We ran r2SCAN on Fe2 Mn3 (10-14) [R-3m, no. 166] and found that its workfunction is 3.95 eV. When the (001) surface of HfNi2Si3 [I4/mmm] (no spin) is calculated with r2SCAN, the workfunction is 5.36 eV.